Crystal & Space group & System & Functional & Substitution energy E_sub [eV] \\
\hline
tungsten molybdenum silicide (W2Mo3Si3) & C2/c & point defect Bi_Si (next to 4 Mo, 2 Si and 4 W), substituted fraction x = 1/12 & r²SCAN & 5.89 \\